DFT results

compound & system & functional & remark & ¹¹⁵In quadrupolar coupling constant C_Q [MHz] & quadrupole asymmetry parameter η \\
\hline
a-InGaZnO4 (low density, 4.75 g/cc) & In atom (with a share of the trapped electrons; neighbours O at 2.12, 2.13, 2.25, 2.28 and 2.37 Å; nearest metal In at 2.80 Å; 2.38 Å from the defect) at an O vacancy holding one H (charge -1; as H on metal; the missing O was bonded to 2 In and 1 Zn; nearest metals In at 1.4 Å, In at 2.4 Å, Zn at 2.6 Å, Ga at 3.1 Å and In at 3.7 Å) & LAK on r²SCAN geometries & such values missed their lab check, which had only other elements; a learned potential made the glass; metals trap two of the electrons, and in HSE06 such forms are almost never as stable as charge +1 & 212 & 0.59 \\